Simulation summary

amorphous InGaZnO4 of low density (5.53 g/cm³), Ga atom (bonded to 4 O; 3.53 Å from the defect) at an O vacancy holding one H (charge -1; as H on metal; the missing O was bonded to 1 In and 2 Ga; nearest metals Ga at 1.6 Å, In at 2.3 Å, Ga at 2.6 Å, Zn at 3.5 Å and Ga at 3.5 Å)
functional: r2SCAN
remark: such values missed their lab check; a learned potential made the glass; metals trap two of the electrons, and in HSE06 such forms are almost never as stable as charge +1; includes a lasting rearrangement of the glass
C_Q (e²qQ/h) of ⁷¹Ga: 11.9 MHz
quadrupolar asymmetry parameter η_Q: 0.69